First-principles data

r²SCAN gives a neutral C vacancy defect (VC) (site 3 of 4) in GeSi₄C₄Sn (#156) (30-site supercell, all Δμ = 0 relative to the elemental phases) an E_f of 2.85 eV.
PBE predicts that the (100) face of CsAlBr₄ (cesium aluminum bromide) (#62) (12.6 Å slab) has a surface energy γ of 0.04 J/m^2.